Task: estimate the GGA-PBE result for Cu2MgMn3O8 (space group R-3m).
Answer: formation energy -1.6 eV/atom

Q: What does r²SCAN give for CaBe2AsP (space group P-3m1)?
A: The formation energy is -0.8 eV/atom.

Q: What does r²SCAN+D3 give for Br (space group Fm-3m)?
A: The formation energy is 0.7 eV/atom.

Task: estimate the r²SCAN result for BiBO3 (space group Pna2_1).
Answer: formation energy -1.9 eV/atom